At the ωB97X-D3(BJ) level, the gas-phase protolysis TiCp(OH)2Cl + H2O → TiCp(OH)3 + HCl shows a distance between the newly bonded Ti and O atoms in the first product of 1.81 Å, a MBO of the newly formed Ti–O bond in product 1 of 1.09, a Hirshfeld charge q(Ti) in the first product of 0.53 e, a length of the newly formed H–Cl bond in the second product of 1.28 Å and a Mayer bond order between the newly bonded H and Cl atoms in the second product of 0.99.
According to HSE06 on r2SCAN geometries, cubic SrTiO3 (Pm-3m) doped with Ta on 12.5% of the Ti sites (2.1×10²¹ cm⁻³) (periodically repeated neutral dopants, lattice constants fixed at the undoped r2SCAN values, no SOC) (remark: not checked against measurements; forms that distort the whole host were lower; unreliable, as the coarse k-mesh may polarize the carriers falsely) has an exchange splitting of the valence band maximum (minority minus majority spin) of -0.009 eV and a CBM spin splitting (minority − majority) of 0.054 eV.
According to harmonic transition-state theory on r2SCAN+rVV10//rev-vdW-DF2, the reaction CH3CH* + O* → CH2CH* + OH* on Rh(100) (remark: the same calculation in rev-vdW-DF2 missed its lab check on barriers; a lower path, on which other bonds change too, may exist) has a log10 of the forward rate constant in site⁻¹ s⁻¹ at 200 °C and unit coverages of 0.0, a log10 of the forward rate constant in site⁻¹ s⁻¹ at 300 °C and unit coverages of 2.1, a log10 of the forward rate constant in site⁻¹ s⁻¹ at 400 °C and unit coverages of 3.6 and a base-10 logarithm of the per-site reverse rate constant in s⁻¹ at 300 °C and unit coverages of 0.1.
According to r2SCAN+rVV10, the reaction O-ZrCl(OH)2* + H2O → O-Zr(OH)3* + HCl (co-reactant's ligand exchange; following O-H* + ZrCl4 → O-ZrCl3* + HCl and then O-ZrCl3* + H2O → O-ZrCl2(OH)* + HCl and then O-ZrCl2(OH)* + H2O → O-ZrCl(OH)2* + HCl; the grafted Zr is bonded to one O and one OH of the surface) on α-cristobalite SiO2(101) with 4.9 single silanols per nm² (1.63 nm² cell) (remark: the saddle may be that of another motion) has a saddle-point distance R(H···Cl) of the bond formed in the reaction of 1.34 Å, a saddle-point distance R(Zr···O) of the bond formed in the reaction of 1.99 Å, a TS bond length of the scissile O-H bond of 1.60 Å and a TS bond length of the scissile Zr-Cl bond of 3.68 Å.
At the r2SCAN+rVV10 level, Hf0.5Zr0.5O2:Al,Ta (6.25 and 6.25 cat%, respectively) in the monoclinic P21/c phase (coherent with the (001) plane of the polar phase at 0% biaxial strain, in its own most stable orientation, one SQS supercell (Hf14Zr14Al2Ta2O64)) shows an ECN(Ta) of 6.7, an average first-shell bond length of Ta of 2.041 Å, an ECN(O) of 3.3 and an average first-shell bond length of O of 2.113 Å.
According to r2SCAN with HSE06 band edges, interstitial Pt in InAlP2 (P-4m2) (remark: a lower state may be missing) has a minimum stable charge q_min of 0.00 e.
According to ωB97M-V//ωB97X-D3(BJ), the gas-phase dissociative electron attachment e⁻ + Si(OMe)3(Me-amd) → Si(OMe)2(Me-amd)⁻ (rearranged) + OCH3 (Me-amd: N,N'-dimethylacetamidinato) (remark: not checked against measurements) has a thermochemical threshold Eth(0 K) of 3.82 eV.
At the dielectric-dependent r2SCAN hybrid on r2SCAN geometries level, interstitial Pd at the perfect screw dislocation in Si (Fd-3m) (Burgers vector 1/2⟨110⟩, line along ⟨110⟩, core structure: glide set, reconstructed with a double period, one defect per 15.4 Å of line) (remark: the same calculation in r2SCAN missed its lab check) shows a dislocation binding energy of the defect with charge 0, positive if attractive of 1.16 eV.
At the transition-state theory on r2SCAN+rVV10 level, one HF molecule in GeO2 (amorphous) (at one cell's bottleneck, in a ring of 9 Ge and 9 O atoms, centred 2.43 Å from the nearest atom of the undisturbed glass, closest contact H to O 1.75 Å) (remark: not checked against measurements; a learned potential made the glass; may hold only below about 10^1 Pa; uncertain by an order of magnitude or more; a real film may be far more permeable) shows a base-10 logarithm of the gas permeability of that cell in mol/(m·s·Pa) at 25 °C in the dilute limit of -12.5.
According to DFT (r2SCAN), an O vacancy near the interface of the (001) face of monoclinic HfO2 on amorphous SiO2 (0.8 Å into the monoclinic HfO2 from interface 2, total charge 0, reaction: among the atoms of the O vacancy + H2, a step that forms Hf-H) (remark: one path at one site in one model; a more direct path may be much lower; the start was held apart, and is no minimum; a doubtful saddle; no saddle lies above both ends; only H's modes are counted; not checked against measurements) has a zero-point energy correction to the forward activation energy, with hydrogen of 0.000 eV, a zero-point correction to the forward migration or reaction barrier for ²H of 0.000 eV, a ΔZPE‡_rev (H) of -0.033 eV, a zero-point shift of the backward barrier, ²H of -0.023 eV, a reaction-energy shift from zero-point motion for ¹H of 0.033 eV and a zero-point energy correction to the reaction energy, with deuterium of 0.023 eV.
At the DFT (r2SCAN) level, a Ga atom (bonded to 4 O; 3.11 Å from the defect) at interstitial H (charge -1; as H on metal; nearest metals Ga at 1.6 Å, Ga at 1.7 Å, Ga at 2.8 Å, Ga at 3.0 Å and Ga at 3.1 Å) in amorphous gallium-zinc oxide (5:1 Ga:Zn) (remark: such values missed their lab check; a learned potential made the glass; usually not the lowest form at this charge) shows a C_Q (e²qQ/h) of ⁷¹Ga of 22.5 MHz and a quadrupole asymmetry parameter η of 0.13.
According to ωB97X-D3(BJ), the transition state of the gas-phase oxidative addition Pt(acac)2 + N2H4 → Pt(acac)2(NH2)2 (singlet path; acac: acetylacetonate) (remark: spin-contaminated) has a length of the breaking N–N bond of 2.07 Å, a MBO of the breaking N–N bond of 0.56, a r(Pt–N) of the shorter forming bond of 1.97 Å, a Mayer BO of the shorter forming Pt-N bond of 0.88, a Pt···N distance, longer forming bond of 2.23 Å and a MBO(Pt-N), longer forming bond of 0.50.
At the r2SCAN ΔSCF level, an O atom (neighbours Ga at 1.91 Å (which has 5 O), Zn at 1.97 Å (4 O), Ga at 1.98 Å (4 O), In at 2.23 Å (6 O); 2.34 Å from the defect) at an O vacancy (charge 0; the missing O was bonded to 1 In, 2 Ga and 1 Zn; nearest metals In at 1.6 Å, Ga at 1.6 Å, Ga at 2.7 Å, Zn at 3.1 Å and Ga at 3.2 Å) in In-Ga-Zn oxide (amorphous, 3:2:1 metal atomic ratio) (remark: not checked against measurements; a learned potential made the glass; the structure isn't a minimum in HSE06) shows an O 1s core-level binding energy shift relative to the O average in the defect-free film of 0.31 eV.
At the DFT (PBEsol) level, B1-phase GaN with Fe occupying 4.17% of cation sites (fully relaxed Ga46Fe2N48 supercell, one special quasi-random structure) (remark: the same calculation in r2SCAN+rVV10 missed its lab check; a structure wasn't relaxed in its final electronic state) shows an energy difference from the wurtzite phase, E − E_wurtzite of 826.4 meV per formula unit.
At the LAK on r2SCAN geometries level, 3C-SiC:V (F-43m, [V] = 1.5×10²¹ cm⁻³, 3.12% of C sites) (neutral dopant in a 3m configuration, repeated periodically, cell clamped at the dopant-free r2SCAN lattice, SO coupling ignored) (remark: not checked against measurements; the valence band edge is ill-defined) shows a computed second-lowest majority-spin impurity band in the forbidden gap, mean energy relative to the valence band edge of 1.44 eV, a computed second-lowest majority-spin gap impurity band minimum relative to the VBM of 1.15 eV, a computed E_top of the second-lowest majority-spin gap impurity band, referenced to EV of 1.60 eV, an occupation of the second-lowest majority-spin in-gap impurity band of 100 %, a fraction on the vanadium atom of the second-lowest majority-spin impurity band in the gap of 63 % and a fraction of the second-lowest majority-spin in-gap impurity band localized on the neighbors of V of 7 %.
According to DFT (r2SCAN), vacancy-mediated Ga diffusion on the Au sublattice in Au (Fm-3m, #225) (path: the lowest for long-range travel) (remark: a rival form or path lies close; the same calculation in PBEsol missed its lab check) has a lowest principal value of the elastic dipole difference, saddle point minus orientation-averaged ground state (positive = expansive) of 0.7 eV, a middle principal value of the elastic dipole difference between the transition state and the orientational average of the ground state, positive for expansion of 1.0 eV and a largest principal value of the saddle-point elastic dipole tensor relative to the orientationally averaged ground-state dipole tensor (positive for lattice expansion) of 4.6 eV.
At the optB88-vdW//rev-vdW-DF2 level, the reaction SiBr2CH3* → SiBrCH3* + Br* on Si-terminated Mo5Si3(110) (remark: not checked against measurements) shows a reaction energy with each species adsorbed separately of -0.94 eV.
At the HSE06 (relaxed in HSE06) level, a-Ga-Zn-O (Ga:Zn = 1:2) containing an F_i defect (per-site values, averaged) (remark: a learned potential made the glass; not checked against measurements; a lower hop is often missed; one hop doesn't show how mobile it is) shows a lowest single-hop migration barrier of F, charge -1 of 0.87 eV.
At the HSE06 on r2SCAN+rVV10 geometries level, Li-doped rocksalt ZnO with 4.17% cation substitution and charge-compensating vacancies on 2.08% of the oxygen sites (fully relaxed Zn46Li2O47 supercell, one special quasi-random structure) (remark: the same calculation in r2SCAN+rVV10 missed its lab check) shows an energy difference from the wurtzite phase, E − E_wurtzite of 229.9 meV per formula unit.
According to DFT (r2SCAN), Cl at the coincidence interface of Ru(0001) with bcc Ta(110) (substituting on the most compressed Ru site, one solute atom per 0.76 nm², matched at 6:5 surface cells, rotated by 19.5°, Ta strained by 0.2% and -1.8%) (remark: not checked against measurements; an idealized interface, with no sites tried inside the Ta) has a ΔE_seg (bulk Ru substitutional reference, negative = exothermic segregation) of -0.21 eV.
According to DFT (PBEsol), the band of the C-C stretch of CH3 bonded to C (mixed with the N-C stretch of CH3 bonded to N; N-C stretch of CH2 bonded to C and N; the 2nd highest in wavenumber of 3 such; one mode per cell) at the reacting site after the step O-H* + Hf(NEtMe)4 → O-Hf(NEtMe)3* + HNEtMe on OH/H-terminated Ge(100)-(2×1) (one of each per dimer, all OH on the same side of the dimer row) (A_cell = 1.3 nm²) (remark: not checked against measurements; the product may have lower forms) has an IR intensity per cell with the field normal to the surface of 7.8 km/mol.
At the hybrid DFT (HSE06) level, the F(O)–Zn(Al) center in sapphire (Al2O3) (charge +1, spin 1/2, about C1 symmetry, nucleus: Al with 6 O at 1.83 to 1.99 Å, 1.91 Å from the atom with the most spin) (remark: the isotropic part lacks core polarization) shows a ²⁷Al isotropic hyperfine coupling constant of -21.4 MHz and an axial part b of the aluminum-27 hyperfine interaction (A∥ = A_iso + 2b) of 0.93 MHz.
According to r2SCAN+rVV10, Sr/Ge co-substituted wurtzite GaN with cation-site fractions of 12.5% Sr and 12.5% Ge (fully relaxed Ga36Sr6Ge6N48 supercell, one special quasi-random structure) has an average QTAIM atomic charge of N of -1.67 e.
At the r2SCAN on HSE06 geometries level, the Ge(Y)–O(i) center in bixbyite Y2O3 (charge 0, spin 1/2, on the Y site with 6 O at a mean 2.28 Å, about C1 symmetry, nucleus: O with 1 Ge at 1.75 Å and 3 Y at 2.43 to 3.03 Å, 2.19 Å from the atom with the most spin) (remark: this charge is never the stable one; in a test radical the isotropic part was over 25% off the all-electron value) shows an isotropic part of the ¹⁷O hyperfine tensor of -114 MHz and a ¹⁷O dipolar hyperfine coupling T (A∥ = a_iso + 2T) of -24.8 MHz.
According to DFT (r2SCAN), the Al(Zn)–N(Te) center in cubic ZnTe (charge 0, C3v symmetry, atom: the defect's N, with 1 Al and 3 Zn as neighbours) (remark: further local modes may be missing) has a largest principal self-force constant with all other atoms frozen of 17.0 eV/Å², a middle eigenvalue of the on-site force-constant matrix with all other atoms held fixed of 9.62 eV/Å² and an on-site IFC (softest axis, other atoms fixed) of 9.60 eV/Å².
According to DFT (r2SCAN), carbon diffusion along the CSL heterointerface of Cu(111) and Mo(110) (near-coincidence match 10:8, rotated through 5.3°, Mo layer strained in plane by 0.3% and -1.7%) (remark: this method missed its lab check; an idealized interface) has a ΔE for moving the solute from its most stable bulk Cu site to the segregation site (negative = downhill) of -1.99 eV.
According to HSE06 ΔSCF on r2SCAN geometries, a Ga atom (neighbours O at 1.85, 1.92 and 1.92 Å; H at 1.53 Å; nearest metal Ga at 2.94 Å; 1.53 Å from the defect) at interstitial H (charge -1; as H on metal; nearest metals Ga at 1.5 Å, Zn at 2.3 Å, Ga at 3.1 Å, Ga at 3.2 Å and Ga at 3.2 Å) in In-Ga-Zn oxide (amorphous, 1:2:1 metal atomic ratio) (remark: not checked against measurements; a learned potential made the glass; usually not the lowest form at this charge; without the cell's charged background, about 0.2 eV higher per unit of positive charge) has a Ga 2p core-level binding energy shift relative to the Ga average in the defect-free film of 0.25 eV.
At the r2SCAN-D4//ωB97X-D3(BJ) level, gaseous Co(CH3NC(CH2)NCH3)(Me-amd) (Me-amd: N,N'-dimethylacetamidinate) (remark: a ground state's spin is unsure) shows an energy of the triplet relative to the quintet of -70.4 kJ/mol.
At the DD-PBE0 on r2SCAN geometries level, an Zr atom dissolved interstitially in amorphous HfO2 (average of the lowest-energy sites of the cells) (remark: not checked against measurements; a learned potential made the glass; charge or spin leaves the guest in some cells; a charge between them is left out, as it didn't stay on the guest) shows a transition level (3+/1+) above Ev of 4.45 eV.
According to rev-vdW-DF2, the reaction Ni(CH2CHCH2)(Cp)* → Ni(Cp)* + CH2CHCH2* on Ni-terminated δ-Ni2Si(100) (axes b < a < c) precovered with 1.9 CH2CHCH2 per nm² (1.05 nm² cell) (remark: this method missed its lab check on clean surfaces' barriers; the layer rearranges into a higher form than its reference, and a lower one may exist; no saddle was found on the path) has a top of the proposed energy profile, with the gas-phase reactant as the zero of energy of -1.42 eV.
According to r2SCAN-D4//ωB97X-D3(BJ) (ωB97X-V for some structures), the post-reaction complex for the gas-phase ligand metathesis WHCl4 + AlH3 → WH2Cl3 + AlH2Cl (doublet spin state) (remark: not checked against measurements; strong spin-orbit coupling is left out) has a H(298 K) − ΣH(free reactants, 298 K) of -228.9 kJ/mol.
According to hybrid DFT (HSE06), the Ti(Hf)–V(O) center in monoclinic HfO2 (lowest-energy structure taken separately for each charge) (remark: not checked against measurements) has a donor level (1+/0) above Ev of 4.17 eV, a pressure coefficient of ε(+1/0) − EV of -2 meV/GPa and a pressure coefficient of the (+1/0) transition level relative to the conduction band, as depth below the CBM of 2 meV/GPa.